Computed values

crystal	symmetry	theory	volume [Å³ per atom]
AlCu<sub>4</sub>GeScTi	P4/mmm	AM05	13.7
Ba<sub>3</sub>Cl<sub>3</sub>P	Pm-3m	LDA	34.7